amorphous HfO2 with 6.7 OH per 100 Å² of surface, reaction O-H* + Hf(NMe2)4 → O-Hf(NMe2)3* + HNMe2 (Hf(NMe2)4 = tetrakis(dimethylamido)hafnium) at a full inhibitor layer of butyl(dimethylamino)dimethylsilane (bound by SiMe2(nBu)(NMe2) + H* → SiC6H15* + C2H7N; 2.5 per nm²), supercell area of 1.19 nm² by optB88-vdW//r²SCAN+rVV10 (remark: not checked against measurements; a surface atom is drawn up, over an unknown barrier; an unconfirmed saddle; one patch of a glass that a learned potential made) → transition-state energy (relative to the separated reactants) 1.73 eV, activation barrier (from the adsorbed state) 2.81 eV, shift of the transition-state energy by the inhibitor (inhibited less uninhibited surface, each at its best site) 3.75 eV